Calculated properties

| crystal | space group | system | functional | ionization energy [eV] |
|---|---|---|---|---|
| Al₃BN₂P₂ (11-20) surface | P3m1 | 4.9 Å slab | r2SCAN+D3(BJ)-ATM | 5.49 |